formula; symmetry; functional; calculated Eg^dir [eV]
B3Ca5FO9; Cm; HSEsol; 5.99